Li2Pd4GeSi (space group #11), (001) surface by r2SCAN (remark: on (001), C next to Pd, O to Ge, Li and Pd) -> r2SCAN final-state (FS) energy of CO2 split into neighbouring adsorbates 0.15 eV
antiperovskite Fe3InN, (100) surface by r2SCAN (remark: on the Fe2N side of (100), next to Fe) -> r2SCAN final-state (FS) energy of CO2 split into neighbouring adsorbates -0.18 eV